Simulation summary

| formula | space group | case | functional | remark | result |
|---|---|---|---|---|---|
| Cd₂ZnTe₂Se | No. 36 | - | DFT-HSE06 | - | total magnetic moment per atom 0.00 μB/atom |
| V₃₆Rh₁₇C₁₈Sb | No. 187 | - | DFT-r2SCAN | - | density ρ 7.90 g/cm³; energy above the lowest-energy combination of other phases 17 meV per atom; atomisation energy per atom 6.11 eV atom⁻¹; total DOS at the Fermi energy 0.72 per eV per atom |
| SrAgTeF | No. 129 | - | r2SCAN+rVV10 | - | density ρ 6.38 g/cm³; energy above the lowest-energy combination of other phases -25 meV per atom; atomisation energy per atom 4.30 eV atom⁻¹ |
| Zr₃₆C | No. 164 | spin-restricted | DFT-r2SCAN | - | cell volume per atom 23.1 Å3/atom |
| GdNiGa3Ge | I4mm | - | DFT-r2SCAN | - | density ρ 7.87 g/cm³; energy above the lowest-energy combination of other phases 31 meV per atom; atomisation energy per atom 4.04 eV atom⁻¹; total DOS at the Fermi energy 0.36 per eV per atom |
| Ba3Nb4O12 | Im-3m | - | DFT-r2SCAN | - | total magnetic moment per atom 0.00 μB/atom |
| InGeSe₃ | No. 148 | - | HSE06+D3 | - | total magnetic moment per atom 0.00 μB/atom |
| Zr2TiN3 | Immm | dilute H solute | DFT-r2SCAN | - | solution energy of H on the N site 0.01 eV; ΔH_sol(H on N site) at saturation 0.47 eV; misfit volume of substitutional hydrogen on the nitrogen sublattice -0.3 Å^3 |
| MgHgSe2 | P-4m2 | - | HISS | - | theoretical HISS band gap 1.87 eV; theoretical excess of the smallest direct bandgap over the fundamental bandgap at the HISS level 0.00 eV |
| BeZnGe₂As₄(100) surface | No. 82 | - | DFT-r2SCAN | - | r2SCAN energy change on adsorption of H₂ without dissociation -0.07 eV |
| TiNbSbO₆ | No. 1 | - | DFT-r2SCAN | - | density ρ 4.96 g/cm³; energy above the lowest-energy combination of other phases 40 meV per atom; atomisation energy per atom 6.02 eV atom⁻¹ |
| TlGaSe2 | I4/mcm | - | r2SCAN+rVV10, harmonic | - | softest optical mode frequency at the Γ point (r2SCAN, negative for an unstable mode) 19 cm⁻¹; r2SCAN frequency of the highest-lying Γ phonon before the LO-TO correction 276 cm⁻¹; lowest phonon frequency at cell-doubling wave vectors from r2SCAN (negative values denote imaginary modes) 15 cm⁻¹; r2SCAN imaginary soft-mode frequency (most negative value, 0 if none) 0 cm⁻¹; highest r2SCAN phonon frequency 276 cm⁻¹; r2SCAN phonon frequency averaged over all modes 121 cm⁻¹ |
| BiSb₃Te₆ | No. 166 | F at an interstitial site | the study of a defect (r2SCAN+rVV10, against HSE06's band edges) | - | ΔEf of the defect at midgap under optimal growth conditions for its formation 0.95 eV; ΔEf of the interstitial (EF at mid-gap, μ of the pure element) -2.38 eV |
| Zr3Zn | I4/mmm | (001) surface | DFT-PBEsol | - | E_surf 1.75 J m⁻² |
| ZnIn₂GeN₄ | No. 31 | - | DFT-r2SCAN | - | heat of formation -0.20 eV atom⁻¹ |
| Y₂Cu₂Zn(011) surface | No. 71 | - | DFT-r2SCAN | on (011), O next to Y, H to Cu and Y | dissociation barrier of adsorbed H₂O (r2SCAN) 0.18 eV; ETS for H₂O dissociation in r2SCAN -0.77 eV; final-state energy for H₂O dissociation onto adjacent sites (r2SCAN) -2.73 eV |
| In₂BiAs | No. 115 | - | r2SCAN+rVV10 | - | G 21 GPa; E 54 GPa |
| tetragonal sodium tantalum oxide | No. 127 | - | r2SCAN+rVV10 | - | total magnetic moment per atom 0.00 μB/atom |
| TlAlTe₂(110) surface | No. 140 | - | band alignment in G0W0 (on r2SCAN's bands) | about 1.1 eV more on a face of like energy | ionisation energy of the most stable surface (G₀W₀) 5.28 eV; depth of the G0W0 quasiparticle conduction band edge below the vacuum level 3.86 eV |
| Fe₄CoIn₂ | No. 166 | - | DFT-r2SCAN | - | total magnetic moment per atom 1.71 μB/atom |
| HgInAsSe | No. 160 | - | DFT-HSE06 | - | heat of formation -0.35 eV atom⁻¹ |
| YRh₃(112̄0) surface | No. 194 | - | r2SCAN+rVV10 | - | E_surf 2.33 J m⁻² |
| ordered DySe₀.₅S₀.₅ | No. 160 | - | r2SCAN+rVV10 | - | density ρ 8.17 g/cm³; energy above the lowest-energy combination of other phases -7 meV per atom; total DOS at the Fermi energy 0.13 per eV per atom |
| ordered CaHg₀.₅Zn₀.₅Te₂ | No. 121 | - | DFT-r2SCAN | - | B0 33 GPa |
| eta-Hf₃N₂ | - | Cu as a dilute alloying solute | DFT-r2SCAN | - | solution energy of Cu relative to its pure element 2.19 eV; enthalpy of solution of Cu at saturation 2.67 eV; relaxation volume of the Cu solute 11.3 Å^3; enthalpy of solution at saturation relative to that from the pure element 0.48 eV |
| CdMnI₄ | No. 12 | - | r2SCAN+rVV10 | the magnetic order is undecided | total magnetic moment per atom 0.83 μB/atom |
| Al₂Te₃ (aluminium telluride) | No. 9 | (010) facet, atoms: as cut | r2SCAN+rVV10 | - | semilocal ionization energy 5.10 eV; depth of the conduction band minimum below the vacuum level in semilocal DFT 3.33 eV |
| CaCd₂ZnTe₄ | No. 82 | - | r2SCAN+rVV10 | - | density ρ 4.99 g/cm³; energy above the lowest-energy combination of other phases 121 meV per atom; atomisation energy per atom 2.82 eV atom⁻¹ |
| Co3InSn2 | P6/mmm | (10-10) surface | DFT-r2SCAN | on (10−10), next to Co | r2SCAN H₂O(g) dissociative chemisorption barrier 0.34 eV; dissociation barrier of adsorbed H₂O (r2SCAN) 0.91 eV; ETS for H₂O dissociation in r2SCAN 0.34 eV |
| MnZn₂ | No. 141 | - | DFT-r2SCAN | - | density ρ 7.39 g/cm³; energy above the lowest-energy combination of other phases 20 meV per atom; atomisation energy per atom 2.14 eV atom⁻¹; total DOS at the Fermi energy 0.54 per eV per atom |
| LiGe2P3 | Cmc21 | - | DFT-r2SCAN | - | B0 58 GPa |
| Sr₂TaMoO₆ | No. 87 | - | r2SCAN+rVV10 | - | cell volume per atom 12.9 Å3/atom |